Simulation summary

At the PBEsol level, the band of the antisymmetric B-H stretch of BH2 bonded to Ge and Si (one mode per cell) at the reacting site after the step BH3(g) + H* → BH2* + H2(g) (at a surface Ge atom next to Si) on Si(001)-(2×1):H surface (computational cell 2.4 nm² in area) (remark: the product may have lower forms) shows a harmonic normal-mode frequency of 2584 cm⁻¹. At the rev-vdW-DF2 level, the band of the rock of CH2 bonded to C and N (mixed with the rock of CH3 bonded to C; rock of CH3 bonded to N; the higher in wavenumber of 2 such; 2 modes per cell) at the reacting site before the step O-H* + O-Hf(NEtMe)3* → (O)2Hf(NEtMe)2* + HNEtMe (earlier: Hf(NEtMe)4 binds at O-H and loses NEtMe as HNEtMe) on amorphous SiO2 surface with 4.1 OH groups per nm² (computational cell 1.5 nm² in area) (remark: such values missed their lab check in r2SCAN+rVV10; one small patch, and a learned potential made the glass) shows an ω_harm (intensity-weighted mean) of 1130 cm⁻¹. According to HSE06 at r2SCAN's lattice, Ca on Hf's site next to interstitial H in monoclinic HfO2 (space group P21/c) (charge -1, C1 symmetry, local vibrational mode: the highest of 3, mainly a stretch of O-H) (remark: rough, as the stretch pulls hard on its neighbours) has a mode frequency (harmonic) of 3296 cm⁻¹. According to RPBE at r2SCAN's lattice, an interstitial H atom in 3C-SiC (space group F-43m) (3C polytype, charge +1, Cs symmetry, local vibrational mode: the 2nd highest of 2, a bend or wag of H across its bond to C) has a mode frequency (harmonic) of 923 cm⁻¹. At the r2SCAN+rVV10 level, a gain peak (mostly the N-H stretch of hydrogen-bonded NH bonded to two Si) in the infrared difference spectrum (after less before, reacting groups only, field normal to the surface, 20 cm-1 line width) of the step Mo(CO)6 → Mo(CO)5* + CO on β-Si3N4(0001) with 6.0 NH2/nm² and 6.0 NH/nm² (computational cell 1.5 nm² in area) (remark: such values missed their lab check in r2SCAN+rVV10; the product may have lower forms) shows a harmonic normal-mode frequency of 3473 cm⁻¹.